Compound	Space group	System	Functional	Remark	Result
TeAsCl	P6_3mc, No. 186	ε_[1-100] = -1.2%, uniaxial	HSE06+D3	-	lowest optical phonon at the zone centre (negative if imaginary) 20.13 cm⁻¹
Li3Sb	Fm-3m	+3.6% shear strain between [110] and [001]	PBEsol	without LO-TO splitting	highest zone-center phonon frequency 367 cm⁻¹
PbGaAlO4	P4/nbm	-	r2SCAN	-	lowest optical phonon at the zone centre (negative if imaginary) -68.43 cm⁻¹
Mg2TiO4	P-3m1	+4.5% shear strain between [1-100] and [0001]	HSE06	-	theoretical band gap 6.0 eV
KLa2TaS4O2	P-1, No. 2	-	PBEsol	-	shear modulus (Hill average) 25.43 GPa; Young's modulus (Hill average) 65.28 GPa; Poisson's ratio (Hill average) 0.284; longitudinal speed of sound in a polycrystal 4.143 km/s; transverse speed of sound in a polycrystal 2.277 km/s
BaRhSi3	I4mm	-	SevenNet-0 (machine-learned potential)	-	bulk modulus 91 GPa
MgTiPtCu	F-43m, No. 216	-	HSE06	-	volume 15 Å³ per atom
CsHg2InSe4	I222, No. 23	-	HSE06	-	theoretical smallest direct gap 2.453 eV
CuGaSTe	I2_12_12_1, No. 24	with the lattice vectors of CuAlSTe	PBEsol	-	theoretical band gap 0.3 eV
AgCdInSe3	Cm, No. 8	-	PBEsol	-	volume 28 Å³ per atom
SnGe	Pmna, No. 53	ε_[010] = +1%, uniaxial	HSE06	-	energy relative to the unstrained cell 0.785 meV/atom; uniaxial stress, positive in tension 0.849 GPa
MgIn2GeN4	I-42m, No. 121	-	LDA	doubtful: it includes the strain energy of another functional's geometry	formation energy -0.5 eV per atom
SrLaCu2As2	P-3m1, No. 164	with the lattice vectors of SrLaPt2As2	r2SCAN	-	mean distance to the nearest neighbour 2.746 Å; mean distance from the Cu site to its 3 nearest neighbours 2.497 Å
La2Hf2O7	C2/m, No. 12	-	vdW-DF3-opt2	-	mean electron effective mass 0.52 electron masses
InAl2P2Sb	Cm	+2.4% uniaxial strain along [100]	PET-OMat-S (machine-learned potential)	-	energy relative to the unstrained cell 4.588 meV/atom; uniaxial stress, positive in tension 2.429 GPa
K3In2Br5	I4/mmm	-	PBEsol	-	volume 35 Å³ per atom